Computed values

formula	system	functional	remark	newly formed Ru-H bond length in the product [Å]
β-Si3N4(0001) with 6.0 OH and 6.0 NH per nm², carrying the product of O-H* + Ru(cymene)(chd) → O-Ru(cymene)(chd·H)*	reaction Ru(cymene)(chd·H)* + H2 → RuH(cymene)* + chd·H2, 1.50 nm² surface unit cell	r2SCAN+rVV10	the slab has a lower form	1.61